[HSE] cubic barium chromium niobium oxide (Ba2CrNbO6) (space group Fm-3m, #225), uniaxial strain ε = +0.8% along [111] (remark: not the ground state): calculated band gap = 3.3 eV
[revTPSS] orthorhombic gold cadmium mercury bromide (Au4CdHgBr8) (space group Amm2, #38), in the Ag4CdHgBr8 lattice: calculated band gap = 1.6 eV
[r²SCAN] tetragonal Au-Al compound AuAl8 (space group I4/mmm, #139), (100)-plane biaxial strain: +1.5%, cell clamped out of plane: calculated band gap = 0.0 eV
[LAK] orthorhombic titanium palladium germanide (TiPdGe) (space group Pnma, #62), uniaxial strain ε = +1% along [001]: calculated band gap = 0.0 eV
[HSE] Ru2IrO6 (space group P-3m1), +1.6% biaxial strain in the (0001) plane: calculated band gap = 0.0 eV
[HSE] cubic strontium ruthenium aluminum oxide (Sr2RuAlO6) (space group Fm-3m, #225) (remark: not the ground state): calculated band gap = 1.8 eV
[HSE] SiMnSe4 (space group C2/m): calculated band gap = 0.0 eV
[GGA-PBEsol] orthorhombic As2 B1 Ga2 P1 (space group Imm2, #44), ε_biax = +2% in the (001) plane: calculated band gap = 0.2 eV
[DFT-LDA] orthorhombic gold fluoride (AuF2) (space group Cmce, #64) (remark: doubtful: a missing or small moment may come from starting with too little spin, or none): calculated band gap = 0.0 eV
[TM] hexagonal strontium gold arsenide (SrAuAs) (space group P-6m2, #187), ε_biax = +2.4% in the (0001) plane: calculated band gap = 0.0 eV
[HSE06@PBE] trigonal magnesium zinc selenide (MgZn3Se4) (space group P3m1, #156): calculated band gap = 2.5 eV
[rev-vdW-DF2] monoclinic In1 S1 Sb1 (space group C2/m, #12): calculated band gap = 0.7 eV